Calculated properties

| Crystal | Space group | Case | Method | Result |
|---|---|---|---|---|
| ordered W$_{0.75}$Mo$_{0.25}$Se$_{2}$ | P$\bar{6}$m2, no. 187 | - | DFT-r2SCAN | Frohlich binding (hole) 1 meV; Frohlich binding (electron) 1 meV |
| ordered Hf$_{0.5}$Zr$_{0.5}$O$_{2}$ | P$\bar{1}$, no. 2 | at 600 K | DFT-r2SCAN | lattice thermal conductivity 5.0 W/(m K); isotopically pure lattice thermal conductivity 5.0 W/(m K); lattice thermal conductivity in 100 nm grains 4.1 W/(m K); lattice thermal diffusivity 1.5 mm²/s; isochoric heat capacity 3.28 MJ/(m³ K); heat capacity weighted anharmonic linewidth percent of frequency 3.4 |
| Ni3In | P63/mmc | - | DFT-r2SCAN | vibrational free energy (50 K) 32 meV/atom; vibrational free energy (100 K) 29 meV/atom; vibrational free energy (200 K) 12 meV/atom; vibrational free energy (298 K) -16 meV/atom; vibrational free energy (600 K) -145 meV/atom; vibrational free energy (1000 K) -375 meV/atom |
| monoclinic praseodymium scandium borate | - | at 600 K | DFT-r2SCAN | lattice thermal conductivity (a) 2.0 W/(m K); lattice thermal conductivity (b) 2.4 W/(m K); lattice thermal conductivity (c) 1.6 W/(m K) |